DFT results

Task: estimate the DFT-r2SCAN result for neutral interstitial Zr in orthorhombic ordered Hf₀.₂₅Zr₀.₂₅Ti₀.₅O₂ in Pmm2 (supercell size: 24 atoms, reference: pure elements).
Answer: formation energy 1.78 eV